Computed values

When the reaction Ir(C2H4)2(Cp)* → Ir(C2H4)2* + (Cp)* on Ir(211) precovered with 7.7 CO per nm² (1.82 nm² cell) is calculated with rev-vdW-DF2 (remark: the barrier may be too high, as the path starts above the reactants' lowest state; DFT didn't follow the whole path), the Ir-C bond length in the transition state (breaking bond) is 2.20 angstrom, the magnitude of the TS imaginary frequency with the slab atoms held fixed is 69 cm⁻¹, the net QTAIM charge on the adsorbate in the transition state is 0.09 e and the ZPE correction to the forward barrier is -0.06 eV.